an O vacancy with added NH near the interface of amorphous HfO2 on amorphous In2O3, 1.3 Å into the amorphous In2O3 from interface 1 | DFT-r2SCAN (remark: one site in one model; the passivant doesn't stay bonded at the defect; the defect moves or rebonds away from this site; its depth differs with its charge; this method missed its lab check) | O-H bond distance, charge state +6: 0.996 Å | harmonic O-H stretch frequency at charge +6: 3065 cm⁻¹ | anharmonic ν̃(O–H) stretch, charge state +6: 2648 cm⁻¹ | O-D stretch frequency in the harmonic approximation, charge state +6: 2231 cm⁻¹ | anharmonic O-D stretching frequency, charge state +6: 2017 cm⁻¹
O vacancy plus H close to the interface between monoclinic-phase HfO2(001) and amorphous SiO2, distance from interface 1 into the amorphous SiO2: 0.6 Å | DFT-r2SCAN (remark: one site in one model; the passivant doesn't stay bonded at the defect; this method missed its lab check) | O-H bond distance, charge state +3: 1.006 Å | harmonic O-H stretch frequency at charge +3: 2899 cm⁻¹ | anharmonic ν̃(O–H) stretch, charge state +3: 2486 cm⁻¹ | O-D stretch frequency in the harmonic approximation, charge state +3: 2110 cm⁻¹ | anharmonic O-D stretching frequency, charge state +3: 1893 cm⁻¹
H-decorated V_O near the interface between Al2O3 and GaN(0001), amorphous Al2O3 on GaN(0001) (Ga face), interface no. 1, 4.8 Å from the interface into the Al2O3 | DFT-r2SCAN (remark: one site in one model; the passivant doesn't stay bonded at the defect; this method missed its lab check) | O-H bond distance, charge state +3: 1.001 Å | harmonic O-H stretch frequency at charge +3: 3015 cm⁻¹ | anharmonic ν̃(O–H) stretch, charge state +3: 2628 cm⁻¹ | O-D stretch frequency in the harmonic approximation, charge state +3: 2195 cm⁻¹ | anharmonic O-D stretching frequency, charge state +3: 1995 cm⁻¹
an O vacancy with added NH near the interface of amorphous SiO2 on amorphous InGaZnO4, 3.3 Å into the amorphous InGaZnO4 from interface 1 | DFT-r2SCAN (remark: one site in one model; the passivant doesn't stay bonded at the defect; its depth differs with its charge; this method missed its lab check) | O-H bond distance, charge state +6: 0.970 Å | harmonic O-H stretch frequency at charge +6: 3710 cm⁻¹ | anharmonic ν̃(O–H) stretch, charge state +6: 3540 cm⁻¹ | O-D stretch frequency in the harmonic approximation, charge state +6: 2701 cm⁻¹ | anharmonic O-D stretching frequency, charge state +6: 2610 cm⁻¹
W on Ga's site with added H near the interface of amorphous Al2O3 on β-Ga2O3(-201), 7.0 Å into the β-Ga2O3 from interface 1 | DFT-r2SCAN (remark: one site in one model; the passivant doesn't stay bonded at the defect; this method missed its lab check) | O-H bond distance, charge state +3: 1.026 Å | harmonic O-H stretch frequency at charge +3: 2574 cm⁻¹ | O-D stretch frequency in the harmonic approximation, charge state +3: 1874 cm⁻¹ | anharmonic O-D stretching frequency, charge state +3: 1555 cm⁻¹